monoclinic SnGeSi<sub>10</sub> (Cm); SCAN; calculated largest energy gap near the Fermi level: 0.721 eV; calculated E<sub>gap</sub> (HOMO-LUMO): 0.721 eV
In2GaTe2Se (P3m1), neutral Se vacancy, 24-atom cell; DFT (PBEsol); average displacement of first-nearest-neighbor atoms away from the defect site: -0.252 Å; maximum host-atom displacement Δr<sub>max</sub>: 1.467 Å